First-principles data

F-terminated MgO(111) (initial bridging fluorine coverage 13.1 nm⁻²) with 1.1 O per nm² exchanged for 2 F each, 0.92 nm² surface cell by r2SCAN+rVV10 (remark: a rebuilt layer, which a real surface needn't reach; from a provisional projection) -> mean F-Mg ICOHP (added F bonded to 5 Mg, with at least one of those over 0.6 Å above it) -0.86 eV, mean F-Mg bond order ICOBI (added F bonded to 5 Mg, with at least one of those over 0.6 Å above it) 0.07